Computed values

Bi₁₀Ca₁₁ (110) in I4/mmm, half a plane of Bi termination above 2 Bi and Ca₄Bi₂ by r2SCAN+rVV10 → half the trace of the surface stress tensor (tensile positive) 0.9 N/m
AgInTe₄Zn₂ in I-42m, Sn_In, under the most favorable growth conditions for the defect by r2SCAN+rVV10 with HSE06 band edges → defect formation energy at mid-gap 0.68 eV